r²SCAN run on Ca2GaSnN3 (P2_1/c) finished: mass density = 4.94 g/cc, energy relative to the most stable decomposition products = 61 meV/atom, E_coh = 4.23 eV/atom
r2SCAN+U run on MgMnScO4 (P2/m) finished: mass density = 3.95 g/cc, energy relative to the most stable decomposition products = 50 meV/atom
r2SCAN+rVV10 run on AuGaTiS4 (P2_1/c) finished: mass density = 4.82 g/cc, energy relative to the most stable decomposition products = 23 meV/atom, E_coh = 4.37 eV/atom, electronic DOS g(EF) = 0.10 per eV per atom
r2SCAN+rVV10 run on MnPo2 (Pa-3) finished: mass density = 8.73 g/cc, energy relative to the most stable decomposition products = 28 meV/atom, E_coh = 2.98 eV/atom, electronic DOS g(EF) = 0.12 per eV per atom